Simulation summary

Crystal & Symmetry & Method & Calculated direct gap E$_g$,dir [eV] \\
\hline
monoclinic Mg$_2$Zn$_2$STe$_3$ & Cm, monoclinic & hybrid DFT (HSE06) & 2.041 \\